DFT results

We ran DFT-r2SCAN on In-doped wurtzite AlN with In on 33.3% of cation sites ((0001) film, -2% biaxial strain, one Al<sub>32</sub>In<sub>16</sub>N<sub>48</sub> SQS) (remark: the same calculation in r2SCAN+rVV10 missed its lab check) and found that its thickness coupling coefficient kt² is 2.6 %.
When B2 PdCu (Pm-3m) (r2SCAN structure) is calculated with LAK + Boltzmann transport with a constant mean free path (remark: not checked against measurements), the transverse ordinary magnetoresistance Δρ/ρ<sub>0</sub> (three-axis mean, B × mean free path = 100 T·nm) is 0.87 %, the transverse ordinary magnetoresistance Δρ/ρ<sub>0</sub> (three-axis mean, B × mean free path = 1000 T·nm) is 19 %, the three-axis-averaged longitudinal orbital magnetoresistance at Bλ = 100 T·nm is 0.32 % and the three-axis-averaged longitudinal orbital magnetoresistance at Bλ = 1000 T·nm is 4.1 %.
When the 11 non-hydroxyl O atoms (those within 4 Å of the defect) at interstitial H (charge -1; as a hydroxyl; nearest metals In at 2.5 Å, In at 2.5 Å, In at 2.7 Å, Zn at 2.8 Å and Zn at 2.8 Å) in InGaZnO<sub>4</sub> quenched into the amorphous state at 3 K ps⁻¹ is calculated with DFT-r2SCAN (remark: not checked against measurements; a learned potential made the glass; it may ionize in a larger cell; metals trap two of the electrons, and in HSE06 such forms are almost never as stable as charge +1; includes a lasting rearrangement of the glass; without the cell's charged background, about 0.2 eV higher per unit of positive charge), the average initial-state O 1s core-level binding energy shift relative to the same atoms in the defect-free structure is 0.03 eV.
When N_O in amorphous In-Ga-Zn-O (In:Ga:Zn = 1:2:1) (original local environment of the O site: 1 Ga at 1.88 Å, 2 Zn at 2.03 and 2.12 Å, 1 In at 2.32 Å) is calculated with DFT-HSE06 (remark: a learned potential made the glass; not checked against measurements, and a related check on crystals missed; a single hole may be bound too weakly; one site in one model), the effective U of the defect is -0.48 eV.
We ran r2SCAN+rVV10 on a surface Al atom (bonded to 3 O, and to C of the adsorbate; 0.5 Å above the adsorbate-free surface's top heavy atom; one of 2 alike) beside intact adsorbed MgCp2 on bare α-Al2O3(0001) (coverage 0.73 per nm²) (remark: partly dissociated, with a bond stretched by over 18%) and found that its min. Al-O bond distance is 1.72 Å, its distance from Al to its farthest bonded O neighbor is 1.80 Å and its aluminum–carbon bond distance to the adsorbate is 2.11 Å.
When the band of the rock of CH3 bonded to Si (the highest in wavenumber of 3 such; 3 modes per cell) at the reacting site after the step Ge-H* + SiMe3(NMe2) → Ge-SiMe3* + HNMe2 on Ge(100)-(2×1), with one H on each dimer atom (1.3 nm² cell) is calculated with rev-vdW-DF2 (remark: not checked against measurements; the product may have lower forms), the infrared intensity I<sub>⊥</sub> (per cell, field perpendicular to the surface plane) is 74 km/mol.
When a C atom (in C6H18HfN3; bonded to 2 H, N and C; one of 2 alike) of the adsorbed product of the step N-Hf(NEtMe)3* + NH3 → N-Hf(NH2)(NEtMe)2* + HNEtMe (earlier: Hf(NEtMe)4 binds at N-H and loses NEtMe as HNEtMe) on NH<sub>2</sub>- and NH-covered beta-phase Si<sub>3</sub>N<sub>4</sub>(0001) (6.0 and 6.0 per nm², respectively) (at a coverage of 0.67/nm²) is calculated with r2SCAN+rVV10 (remark: the product may have lower forms), the min. C-H bond distance is 1.09 Å, the distance from C to its farthest bonded H neighbor is 1.10 Å, the C–N bond length is 1.45 Å, the bond distance R(C–C) is 1.53 Å and the height along the surface normal, measured from the adsorbate-free slab's topmost heavy atom is 2.8 Å.
We ran rev-vdW-DF2 on Al(N(CH3)3) adsorbed on Pt(111) (remark: this method missed its lab check) and found that its energy of formation from Al(s), CH<sub>4</sub>(g), NH<sub>3</sub>(g) and H<sub>2</sub>(g) is -1.02 eV.
When the aqueous cleavage of the Si-O bond of Si(CH2SiH3)(OH)2-OSiH3 (a cluster model of a low-k film or a silane's monolayer) by HF with H3O⁺ (associative mechanism, 3 additional explicit waters, preformed etchant complex at 1 mol/L) is calculated with ωB97M-V/SMD//B3LYP-D4 (remark: this method missed its lab check), the electronic energy of the entrance-channel complex relative to the separated-reactant asymptote is -43.5 kJ/mol, the electronic energy of the first saddle point (Si–F bond making with 3 H transfers) relative to the separated-reactant asymptote is 1.3 kJ/mol, the electronic energy of adduct IM1 with respect to the separated reactants is -43.7 kJ/mol, the relative electronic energy of TS2 (H transfer, separated reactants as zero) is -41.2 kJ/mol, the E<sub>el</sub>(INT2, adduct) − E<sub>el</sub>(separated reactants) is -56.6 kJ/mol and the electronic energy of the third transition state (hydrogen transfer) with respect to the separated reactants is -19.3 kJ/mol.
We ran r2SCAN on r2SCAN+rVV10 geometries on an O atom (in O2; bonded to O, and to 2 Hf of the surface; O-O 1.40 Å, O-surface Hf 2.19 to 2.30 Å) of reacted O3 (split into O2 (on Hf) and O (on Hf and O)) on bare, unpassivated (001) surface of the monoclinic polymorph of HfO<sub>2</sub> (at a coverage of 0.95/nm²) (remark: the surface is metastable, as it has a lower form; other products may be lower; less sure, as electrons probably drifted into a level that the hole pulls down) and found that its q<sub>Bader</sub>(O) with the core hole (hole charge included) is -0.31 e and its adsorbate's uptake of Bader electrons in response to core ionisation (overstates the charge transfer) is 0.56.
We ran r2SCAN-D4//PBE0-D3(BJ) on the gas-phase reaction CuCp(N2) → CuCp + N2 (remark: this method missed its lab check) and found that its bond dissociation enthalpy at 298 K is 162.8 kJ/mol.
We ran transition-state theory on optB88-vdW//r2SCAN+rVV10 on the reaction MoO2Cl2 → MoO2Cl* + Cl* at a full inhibitor layer of diethyl sulfide (bound by Et2S → C2H5S* + C2H5*; 2.6 per nm²) on clean (110) facet of Mo (1.54 nm² supercell, gas pressure 10 Pa) (remark: not checked against measurements; the inhibitors move aside, over an unknown barrier; with estimated vibrations) and found that its base-10 logarithm of the per-site forward rate in s⁻¹ at 400 °C, assuming no reverse reaction is 4.2.